Simulation summary

compound; space group; functional; incompressibility [GPa]
triclinic ordered CuAlTe₀.₂₅Se₀.₇₅S; P1, No. 1; PET-MAD-S 1.6+D3(BJ) (machine-learned potential); 75
tetragonal AgRhAl₄Cu₄; P4/m, No. 83; PET-MAD-S 1.6 (machine-learned potential); 132